Simulation summary

Within HSE06, the (Al_Hf–Ta_Hf) defect complex in polar orthorhombic HfO2 (Pca21) (charge -1, spin 1/2, about C1 symmetry, nucleus: Hf with 7 O at 2.08 to 2.26 Å, 3.36 Å from the atom with the most spin) (remark: hardly checked against measurements for such a metal; the electron may be partly the host's own; the isotropic part lacks core polarization) is found to have an isotropic ¹⁷⁷Hf hyperfine coupling a of 14.0 MHz and an axial ¹⁷⁷Hf hyperfine coupling b (A∥ = a + 2b) of -0.42 MHz.